Simulation summary

Calculations on TiMo3Ga2C2 (P3m1) with HSE06 yield a DOS near E_F (about ±0.4 eV) of 0.342 states/eV per atom. Calculations on Sr6TeSe2I6 (C2/m) with r2SCAN+D3(BJ) yield a formation energy of -2.2 eV atom⁻¹.